Simulation summary

S1 Se1 Te2 Zr2 [P3m1, no. 156] by rev-vdW-DF2 -> bulk elastic modulus 31 GPa
Ag1 Ga1 O8 Se2 [C2/m, no. 12] by GGA-PBEsol -> bulk elastic modulus 43 GPa
Mg2YLu2In [P3m1] by GGA-PBEsol -> bulk elastic modulus 54 GPa
Ga3 Ir1 La1 [I4mm, no. 107] by MACE-MPA-0 (machine-learned potential) -> bulk elastic modulus 75 GPa
Cs1 Na2 S2 Sb1 Se2 [Fmm2, no. 42] by GGA-PBEsol -> bulk elastic modulus 15 GPa
Br3 Cu1 Fr4 [Cmmm, no. 65] by GGA-PBEsol -> bulk elastic modulus 11 GPa
Ba1 In5 [P6/mmm, no. 191] by HSE -> bulk elastic modulus 33 GPa
In1 La1 Sr1 Zn3 [P3m1, no. 156] by HSE -> bulk elastic modulus 41 GPa
Al2 Ba1 S4 [I422, no. 97] by PET-OMAD-S (machine-learned potential) -> bulk elastic modulus 33 GPa
Mn2 Si1 W1 [Fm-3m, no. 225] by r²SCAN -> bulk elastic modulus 301 GPa
Ag1 Cu4 La1 [F-43m, no. 216] by PET-OMat-S (machine-learned potential) -> bulk elastic modulus 88 GPa
As4 Hg2 Si1 Sn1 [I-42m, no. 121] by SevenNet-0 (machine-learned potential) -> bulk elastic modulus 48 GPa
Cl5 Cs2 I1 Sn1 [I4mm, no. 107] by HSE -> bulk elastic modulus 8 GPa
S1 Sb6 Se2 Zn3 [Cm, no. 8] by rVV10 (remark: doubtful: it relaxed to a cell whose proportions differ from the given one's by over 8%) -> bulk elastic modulus 33 GPa
B1 Nb1 O4 [I-4, no. 82] by PET-OMat-S (machine-learned potential) -> bulk elastic modulus 94 GPa
Ag4 Mg1 Sc1 [F-43m, no. 216] by PET-OMat-S (machine-learned potential) -> bulk elastic modulus 74 GPa